{"compound": "AuHf2C", "space_group": "#63", "method": "r²SCAN", "EFG tensor eigenvalue Vzz for C [×10²¹ V/m²]": 0.51, "(Vxx − Vyy)/Vzz at the C site": 0.26}